Calculated properties

Calculations on Na3ScSb2S6 (C2/m) with r2SCAN yield a r2SCAN band gap without spin-orbit coupling of 1.71 eV. With r2SCAN, we obtain for C11H10CrO3 (P2_1/m, no. 11) a r2SCAN band gap without spin-orbit coupling of 3.25 eV. With r2SCAN, we obtain for YAgSnS3 (Pnma, no. 62) a r2SCAN band gap without spin-orbit coupling of 1.39 eV. With r2SCAN, we obtain for C13H22B2N2Zn (P-1, no. 2) a r2SCAN band gap without spin-orbit coupling of 4.25 eV.